ωB97M-V//ωB97X-D3(BJ) predicts that an intermediate along the gas-phase ligand metathesis NbBr5 + Al(N(CH3)2)3 → Nb(N(CH3)2)Br4 + Al(N(CH3)2)2Br (singlet, with both the old and the new bonds) (remark: not checked against measurements) has an enthalpy at 298 K relative to the separated reactants of -135.9 kJ/mol.